- RhSbSc (Pnma): DFT (r2SCAN) density 7.76 g/cm³, energy above competing phases 62 meV/atom, cohesive energy 4.97 eV/atom, states at Fermi level 0.43 per eV per atom
- S4Ta3 (P6_3/m): DFT (r2SCAN) density 8.30 g/cm³, energy above competing phases 21 meV/atom, cohesive energy 6.24 eV/atom, states at Fermi level 0.44 per eV per atom
- Ag2GeS4Sr (I222): DFT (r2SCAN) density 4.63 g/cm³, energy above competing phases -23 meV/atom, cohesive energy 3.79 eV/atom; vs experimental value: Ag2GeS4Sr (tetragonal, I-42m): density 4.688 g/cm³ (calculated from X-ray cell)
- BiScS2 (P21/m): r2SCAN+rVV10 density 5.37 g/cm³, energy above competing phases 47 meV/atom, cohesive energy 4.66 eV/atom, states at Fermi level 0.14 per eV per atom
- Ni36O40RhZn3 (P-1): hybrid DFT (HSE06) density 6.89 g/cm³, energy above competing phases 33 meV/atom
- Bi5Hf2MnZr8 (I422): DFT (r2SCAN) density 9.96 g/cm³, energy above competing phases 19 meV/atom, cohesive energy 4.93 eV/atom, states at Fermi level 0.67 per eV per atom
- GaN4Ti6 (Cmcm): DFT (r2SCAN) density 5.52 g/cm³, energy above competing phases 32 meV/atom, cohesive energy 6.14 eV/atom, states at Fermi level 0.47 per eV per atom
- Ag19Cu21 (P1): DFT (r2SCAN) density 9.80 g/cm³, energy above competing phases 120 meV/atom, cohesive energy 3.29 eV/atom, states at Fermi level 0.26 per eV per atom
- CGe23O48 (C2): r2SCANh density 4.28 g/cm³, energy above competing phases 80 meV/atom
- Sc5SiS4 (I4/m): r2SCAN+rVV10 density 3.49 g/cm³, energy above competing phases 3 meV/atom, cohesive energy 5.73 eV/atom, states at Fermi level 0.40 per eV per atom
- CHf20Si16 (C2), nonmagnetic calculation: DFT (r2SCAN) density 10.42 g/cm³, cohesive energy 6.44 eV/atom, states at Fermi level 0.375 per eV per atom
- anti-K2NiF4-type As2Ba4O: r2SCAN+rVV10 density 5.23 g/cm³, energy above competing phases -26 meV/atom, cohesive energy 4.36 eV/atom
- zinc-blende BeS (F-43m): DFT (r2SCAN) density 2.35 g/cm³, energy above competing phases -1225 meV/atom, cohesive energy 4.59 eV/atom; vs experimental value: density 2.36 g/cm³ (cubic, 298 K), cohesive energy 199.7 kcal/mol
- NbO32Si7Zr8 (I-4): DFT (r2SCAN) density 5.26 g/cm³, energy above competing phases 86 meV/atom, cohesive energy 6.97 eV/atom
- Ba2O7V2 (P-1): DFT (r2SCAN) density 4.50 g/cm³, energy above competing phases -19 meV/atom, cohesive energy 6.08 eV/atom
- Nb3P (I-4): DFT (r2SCAN) density 7.80 g/cm³, energy above competing phases 28 meV/atom, cohesive energy 6.37 eV/atom, states at Fermi level 0.65 per eV per atom; vs experimental value: Nb3P (P42/n): density 7.875 g/cm³ (X-ray)
- CdEr2Os (P4/mmm): r2SCAN+rVV10 density 12.18 g/cm³, energy above competing phases -36 meV/atom, states at Fermi level 0.57 per eV per atom
- Bi2La2Mg (I4/mmm): DFT (r2SCAN) density 7.27 g/cm³, energy above competing phases 75 meV/atom, cohesive energy 3.80 eV/atom, states at Fermi level 0.46 per eV per atom
- O32Sr23TlZr4 (Cmmm): r2SCAN0 density 4.99 g/cm³, energy above competing phases 38 meV/atom
- BHf36In18N18 (Cm), nonmagnetic calculation: DFT (r2SCAN) density 11.88 g/cm³, cohesive energy 6.10 eV/atom, states at Fermi level 0.335 per eV per atom
- CaHf3N4 (Cmmm): DFT (r2SCAN) density 10.84 g/cm³, energy above competing phases 25 meV/atom, cohesive energy 6.89 eV/atom, states at Fermi level 0.20 per eV per atom
- ordered Al2CSe0.5S0.5 (P2_1): DFT (r2SCAN) density 3.19 g/cm³, energy above competing phases -9 meV/atom, cohesive energy 5.04 eV/atom
- BeO3Zn2 (Imm2): DFT (r2SCAN) density 5.23 g/cm³, energy above competing phases 63 meV/atom, cohesive energy 4.54 eV/atom
- AsSb2Se (R-3m): r2SCAN+rVV10 density 6.58 g/cm³, energy above competing phases 136 meV/atom, cohesive energy 2.83 eV/atom, states at Fermi level 0.66 per eV per atom
- 2H-AgInO2 (P6_3/mmc): DFT (r2SCAN) density 7.17 g/cm³, energy above competing phases -31 meV/atom, cohesive energy 3.98 eV/atom
- Bi4Te5S (C2/m): r2SCAN+rVV10 density 7.45 g/cm³, energy above competing phases 14 meV/atom, cohesive energy 2.87 eV/atom
- Ba8La15O32Ti (C2/m): hybrid DFT (HSE06) density 5.55 g/cm³, energy above competing phases 39 meV/atom
- Li4S4Si (Cmcm): r2SCAN+rVV10 density 1.90 g/cm³, energy above competing phases 30 meV/atom, cohesive energy 3.93 eV/atom; vs experimental value: Li4S4Si (orthorhombic, Pnma): density 1.864 g/cm³ (calculated from X-ray cell)
- D022 VPt3 (I4/mmm): DFT (r2SCAN) density 17.79 g/cm³, energy above competing phases -19 meV/atom, states at Fermi level 0.73 per eV per atom
- Lu2Zr2O7 (C2/m): DFT (r2SCAN) density 6.17 g/cm³, energy above competing phases 133 meV/atom, cohesive energy 7.31 eV/atom
- In7V8ReO32 (C2/m): DFT (r2SCAN) density 4.91 g/cm³, energy above competing phases 34 meV/atom, cohesive energy 5.41 eV/atom
- La8Ir24Ga15As (Cmm2): DFT (r2SCAN) density 13.41 g/cm³, energy above competing phases 0 meV/atom, cohesive energy 5.92 eV/atom, states at Fermi level 0.53 per eV per atom